{"compound": "clean m-ZrO2(-111)", "system": "surface Zr atom (bonded to 6 O, and to N of the adsorbate; 0.8 Å below the adsorbate-free surface's top heavy atom; one of 2 alike) beside intact adsorbed Ta(NMe2)5, surface coverage 0.75 nm⁻²", "method": "r²SCAN ΔSCF on r²SCAN+rVV10 geometries", "remark": "its lab check passed, but had no case like this; partly dissociated, with a bond stretched by over 18%; its calibration, in a metal, may not carry over; less sure for a transition metal in a compound", "Zr 3d5/2 BE (vs. E_vac of the adsorbate-free surface, one-point calibration to experiment) [eV]": 186.57}